First-principles data

When a surface F atom (bonded to 2 Hf, and to Hf of the adsorbate; 0.7 Å below the adsorbate-free surface's top heavy atom) beside intact adsorbed HfCl4 on fluorinated monoclinic HfO2(-111), with 18.3 F per nm² (coverage 0.76 per nm²) is calculated with r2SCAN+rVV10 (remark: the surface is metastable, as it has a lower form; partly dissociated, with a bond stretched by over 18%; a bond of the surface opens), the smallest bonded F–Hf distance is 2.16 Å, the longest F–Hf bond length is 2.32 Å and the F–Hf bond length to the adsorbate is 2.34 Å.